cubic InP in No. 216, indium-site molybdenum, site fraction 1/16 by B1WC (remark: doubtful: the run may have ended in a false, metastable or unconverged electronic or spin state) => computed widest gap in the density of states around E_F 0.565 eV, computed energy separation between the highest filled and lowest empty states 0.000 eV [expt.: undoped InP (zincblende, F-43m): band gap = 1.34 eV (298 K, direct)]
Rb2Cu2HfTe4 in No. 21 by ωB97X => computed widest gap in the density of states around E_F 6.551 eV, computed energy separation between the highest filled and lowest empty states 6.551 eV
γ-Ni2SiO4, oxygen-site hydrogen, H doping level: 12.5% by WC => computed widest gap in the density of states around E_F 0.289 eV, computed energy separation between the highest filled and lowest empty states 0.289 eV
LaMoO4F in No. 12 by r2SCAN => computed widest gap in the density of states around E_F 4.202 eV, computed energy separation between the highest filled and lowest empty states 4.202 eV